Computed values

At the LAK on r²SCAN geometries level, an O atom (bonded to 2 Ga and 2 Zn; to 1 Ga and 3 Zn without the defect; 3.52 Å from the defect) at interstitial H (charge -1; as a hydroxyl; nearest metals Zn at 2.4 Å, Zn at 2.5 Å, Ga at 2.6 Å, Ga at 2.7 Å and Zn at 2.7 Å) in Ga-Zn-O in the amorphous phase (Ga:Zn at. ratio 1:1) (remark: such values missed their lab check; a learned potential made the glass; metals trap two of the electrons; includes a lasting rearrangement of the glass) shows a ¹⁷O QCC (C_Q) of -3.68 MHz.

At the r²SCAN level, an O atom (bonded to 2 In and 2 Zn at 1.96 to 2.16 Å) in amorphous In-Zn oxide (In:Zn = 1:2) (defect-free, quenched sample 3) (remark: such values missed their lab check; a learned potential made the glass) shows a ¹⁷O QCC (C_Q) of 1.79 MHz and a ηQ of 0.51.

According to HSE06 on r²SCAN geometries, an O atom (bonded to 3 Ga at 1.86 to 1.91 Å) (the lower in coupling of 2 such) in In-Ga-O in the amorphous phase (In:Ga at. ratio 1:5) (undefected host, quenched structure no. 8) (remark: such values missed their lab check; a learned potential made the glass) has a ¹⁷O QCC (C_Q) of 5.32 MHz.

According to r²SCAN, an O atom (bonded to 2 In and 1 Ga; 2.70 Å from the defect) at an O vacancy (charge 0; the missing O was bonded to 3 In; nearest metals In at 1.7 Å, In at 2.0 Å, In at 2.2 Å, In at 3.2 Å and In at 3.3 Å) in amorphous In-Ga oxide (In:Ga = 2:1) (remark: such values missed their lab check; a learned potential made the glass) has a ¹⁷O QCC (C_Q) of 5.55 MHz and a ηQ of 0.21.

According to LAK on r²SCAN geometries, an O atom (bonded to 2 Ga and 2 Zn; 2.55 Å from the defect) at an O vacancy holding two H (charge 0; as two H on metals; the missing O was bonded to 2 Ga and 1 Zn; nearest metals Ga at 1.8 Å, Ga at 1.9 Å, Zn at 2.5 Å, Ga at 2.6 Å and Zn at 3.2 Å) in amorphous In-Ga-Zn oxide (In:Ga:Zn = 1:3:6) (remark: such values missed their lab check; a learned potential made the glass) has a ¹⁷O QCC (C_Q) of 2.13 MHz.

At the r²SCAN level, an O atom (bonded to 4 In; 3.46 Å from the defect) at interstitial H (charge -1; as a hydroxyl; nearest metals In at 2.6 Å, In at 2.7 Å, In at 2.8 Å, In at 3.5 Å and In at 3.6 Å) in a-In2O3 (remark: such values missed their lab check; a learned potential made the glass; the structure isn't a minimum in HSE06; it may ionize in a larger cell; metals trap two of the electrons, and in HSE06 such forms are almost never as stable as charge +1; includes a lasting rearrangement of the glass) shows a ¹⁷O QCC (C_Q) of 1.15 MHz and a ηQ of 0.27.

According to HSE06 on r²SCAN geometries, an O atom (bonded to 1 In and 2 Ga at 1.83 to 2.09 Å) (the 2nd highest in coupling of 3 such) in amorphous In-Ga oxide (In:Ga = 1:2) (defect-free, quenched sample 6) (remark: such values missed their lab check; a learned potential made the glass) has a ¹⁷O QCC (C_Q) of 5.74 MHz.

At the r²SCAN level, an O atom (bonded to 3 Ga; 3.21 Å from the defect) at interstitial H (charge +1; as a hydroxyl; nearest metals Zn at 2.4 Å, Ga at 2.6 Å, In at 2.7 Å, Ga at 2.9 Å and Ga at 3.3 Å) in amorphous oxide with a metal composition of In:Ga:Zn = 1:4:1 (remark: such values missed their lab check; a learned potential made the glass) shows a ¹⁷O QCC (C_Q) of 5.57 MHz and a ηQ of 0.53.

According to r²SCAN, an O atom (bonded to 3 Ga at 1.87 to 2.05 Å) in amorphous Ga2O3 (defect-free, quenched sample 5) (remark: such values missed their lab check; a learned potential made the glass) has a ¹⁷O QCC (C_Q) of -4.25 MHz and a ηQ of 0.40.

At the r²SCAN level, an O atom (bonded to 3 In and 1 Zn at 2.18 to 2.28 Å) in In-Zn-O in the amorphous phase (In:Zn at. ratio 2:1) (undefected host, quenched structure no. 5) (remark: such values missed their lab check; a learned potential made the glass) shows a ¹⁷O QCC (C_Q) of 2.78 MHz and a ηQ of 0.77.

According to LAK on r²SCAN geometries, an O atom (bonded to 1 In, 1 Ga and 1 Zn; to 2 In, 1 Ga and 1 Zn without the defect; 2.61 Å from the defect) at an O vacancy (charge +2; the missing O was bonded to 4 In; nearest metals In at 2.2 Å, In at 2.4 Å, In at 2.5 Å, In at 2.7 Å and In at 3.6 Å) in amorphous oxide with a metal composition of In:Ga:Zn = 4:1:1 (remark: such values missed their lab check; a learned potential made the glass) has a ¹⁷O QCC (C_Q) of 2.67 MHz.

According to HSE06 on r²SCAN geometries, an O atom (bonded to 3 Ga; 1.56 Å from the defect) at an O vacancy holding two H (charge +2; as one H on metal and a hydroxyl; the missing O was bonded to 3 Ga; nearest metals Ga at 1.8 Å, Ga at 1.8 Å, Ga at 2.5 Å, Ga at 3.3 Å and Ga at 3.4 Å) in Ga-Zn-O in the amorphous phase (Ga:Zn at. ratio 5:1) (remark: such values missed their lab check; a learned potential made the glass; the sign means little, as η is near 1) has a ¹⁷O QCC (C_Q) of 3.79 MHz.

At the HSE06 on r²SCAN geometries level, an O atom (bonded to 2 In, 1 Ga and 1 Zn at 1.90 to 2.47 Å) in amorphous oxide with a metal composition of In:Ga:Zn = 2:3:1 (undefected host, quenched structure no. 8) (remark: such values missed their lab check; a learned potential made the glass) shows a ¹⁷O QCC (C_Q) of -3.18 MHz.

According to r²SCAN, an O atom (bonded to 3 In and 1 Zn; 2.71 Å from the defect) at an O vacancy holding one H (charge -1; as H on metal; the missing O was bonded to 2 In and 2 Zn; nearest metals Zn at 1.5 Å, In at 1.7 Å, Zn at 2.1 Å, In at 2.5 Å and In at 3.5 Å) in amorphous oxide with a metal composition of In:Ga:Zn = 2:1:3 (remark: such values missed their lab check; a learned potential made the glass; it may ionize in a larger cell; metals trap two of the electrons, and in HSE06 such forms are almost never as stable as charge +1) has a ¹⁷O QCC (C_Q) of -0.45 MHz and a ηQ of 0.75.

According to r²SCAN, an O atom (bonded to 4 Zn; 3.00 Å from the defect) at interstitial H (charge -1; as a hydroxyl; nearest metals Zn at 2.2 Å, Zn at 2.4 Å, Zn at 2.4 Å, Zn at 2.5 Å and Zn at 2.6 Å) in Ga-Zn-O in the amorphous phase (Ga:Zn at. ratio 1:2) (remark: such values missed their lab check; a learned potential made the glass; metals trap two of the electrons, and in HSE06 such forms are almost never as stable as charge +1; includes a lasting rearrangement of the glass) has a ¹⁷O QCC (C_Q) of -1.73 MHz and a ηQ of 0.61.

At the HSE06 on r²SCAN geometries level, an O atom (neighbours Ga at 1.83 Å (which has 4 O), Zn at 1.92 Å (4 O), Ga at 1.97 Å (4 O), Zn at 2.37 Å (5 O); 2.63 Å from the defect) at interstitial H (charge -1; as H on metal; nearest metals Ga at 1.6 Å, Ga at 2.7 Å, Ga at 2.9 Å, Zn at 3.2 Å and Zn at 3.4 Å) in amorphous oxide with a metal composition of In:Ga:Zn = 1:2:1 (remark: such values missed their lab check; a learned potential made the glass; usually not the lowest form at this charge) shows a ¹⁷O QCC (C_Q) of 4.02 MHz and a ηQ of 0.45.